First-principles data

Within LAK, CrHfN2 (P-6m2) is found to have a net magnetic moment μ of 0.53 μB per atom. Within PBE+D3(BJ), VTiI6 (P-31m) is found to have a net magnetic moment μ of 0.32 μB per atom. Within rev-vdW-DF2, MnSTe (P-6m2) is found to have a net magnetic moment μ of 0.40 μB per atom. GdFe4Al8 (I4/mmm) was studied in r²SCAN, where its net magnetic moment μ equals 1.06 μB per atom. Within HSEsol, NbGaCu4O8 (I-4m2) is found to have a net magnetic moment μ of 0.29 μB per atom. Within vdW-DF-cx, PtMnTe2 (Pmma) (uniaxial strain ∥ [100]: +2%, transverse dimensions constant) is found to have a net magnetic moment μ of 0.84 μB per atom. OsCs2Cl3Br3 (Fmm2) was studied in r²SCAN, where its net magnetic moment μ equals 0.22 μB per atom. Within r²SCAN, V3MoO6 (R3) (on the lattice of Nb3MoO6) (remark: doubtful) is found to have a net magnetic moment μ of 0.30 μB per atom. Within GGA-PBE, Co2Ir (P-3m1) (remark: not the ground state) is found to have a net magnetic moment μ of 1.13 μB per atom. Fe8MnCa4O17 (C2) was studied in r²SCAN, where its net magnetic moment μ equals 0.49 μB per atom. MnCl2 (R-3m) (constrained to the CoCl2 lattice) was studied in rVV10, where its net magnetic moment μ equals 1.67 μB per atom. Within GGA-PBE, low-temperature 2H-MnBaO3 (uniaxial strain ∥ [0001]: +1%, transverse dimensions constant) is found to have a net magnetic moment μ of 0.60 μB per atom.